Calculated properties

According to LAK on r2SCAN geometries, an O atom (bonded to 1 In, 1 Ga and 1 Zn; 2.59 Å from the defect) at an O vacancy holding one H (charge +1; as H on metal; the missing O was bonded to 2 Ga and 1 Zn; nearest metals Ga at 1.8 Å, Zn at 2.0 Å, Ga at 2.8 Å, In at 2.9 Å and In at 3.4 Å) in amorphous-phase InGaZnO₄ (remark: such values missed their lab check; a learned potential made the glass; includes a lasting rearrangement of the glass) has a ¹⁷O quadrupole coupling C_Q (eQV_zz/h) of 4.76 MHz.
According to r2SCAN+rVV10, Si₂Cl₆ adsorption on hydroxylated hexagonal La₂O₃(0001), OH coverage 10.0 nm⁻² (coverage 0.83 per nm², intact) (remark: one of several forms of this termination; the surface is metastable, as it has a lower form; at best metastable, as a reacted form is lower in r2SCAN+rVV10; a bond of the surface opens) has a net Bader charge of the adsorbate of -0.06 e and a vacuum energy level shift on adsorption of 1.56 eV.
According to RPBE ΔSCF on r2SCAN+rVV10 geometries, an O atom (in C4H11OSi; bonded to C and Si) of reacted SiMe3(OEt) (split into C4H11OSi (on Ru) and CH3 (on Ru)) on uncovered (0001) face of ruthenium (coverage 0.99 per nm²) (remark: its lab check passed, but had no case like this; other products may be lower) has an E_B(O 1s) (E_F = 0, calibrated to one experimental line) of 531.26 eV.
At the transition-state theory on rev-vdW-DF2//r2SCAN+rVV10 level, the reaction N-SiH2I* + N → N-SiHI* + NH (hydrogen abstraction by a radical; following N-H* + SiH2I2 → N-SiH2I* + HI; the grafted Si is bonded to one NH of the surface) on β-Si3N4(0001) with 6.0 NH2 and 6.0 NH per nm² (1.50 nm² cell) (remark: not checked against measurements) shows a log10 of the reaction rate per free site (s⁻¹) from the gas phase at 1 Torr and 100 °C of 4.7, a log10 of the reaction rate per free site (s⁻¹) from the gas phase at 1 Torr and 200 °C of 4.7, a log10 of the reaction rate per free site (s⁻¹) from the gas phase at 1 Torr and 300 °C of 4.7, a log10 of the reaction rate per free site (s⁻¹) from the gas phase at 1 Torr and 400 °C of 4.8 and a log10 surface reaction rate constant (s⁻¹, from the adsorbed state, 100 °C) of 10.8.
According to r2SCAN+rVV10, (Zn, O)-codoped zb-Al₀.₇₅Sc₀.₂₅N (Zn on 8.33% of cation sites, O on 8.33% of anion sites) (stress-free, one quasi-random Al32Sc12Zn4N44O4 cell) has a V/N_cation of 22.82 Å³.
At the rev-vdW-DF2 level, Ta(110) with adsorbed SF₆ and no other surface species or termination layer (coverage 0.81 per nm², intact) (remark: the same calculation in r2SCAN+rVV10 missed its lab check; at best metastable, as a reacted form is lower in r2SCAN+rVV10) shows an E_ads (negative for stable adsorption) of -0.19 eV.
According to HSE06, F at an interstitial site in amorphous In-Ga-Zn oxide (In:Ga:Zn = 1:2:1 at. ratio) (at a site where it rests at charge -1 as a fluoride ion, with F bonded to Ga at 2.11 Å, Zn at 2.12 Å, Ga at 2.34 Å, In at 2.49 Å, Fermi level at the conduction band minimum, against ½F2) (remark: a learned potential made the glass; not checked against measurements; one site in one model) has a defect formation energy, q = -1 of -2.97 eV.
According to ωB97M-V/SMD//B3LYP-D4, the first intermediate in the aqueous cleavage of the Si-Si bond of SiH2(OH)-Si(OH)3 (a cluster model of silicon) by OH⁻ (3 further explicit waters, etchant at 1 mol/L, associative path; at this point: adduct) has a Wiberg index of the scissile Si–Si bond to the leaving group of 0.85, an IAO charge on the central Si atom of 0.75 e and a leaving-silicon IAO charge of 1.49 e.